Simulation summary

trigonal BeAlAsTe [P3m1] | QSGW | minimum direct band gap (QSGW) 3.23 eV
tetragonal K₂CdTiSe₄ [I4̄2m] | QSGW | minimum direct band gap (QSGW) 3.40 eV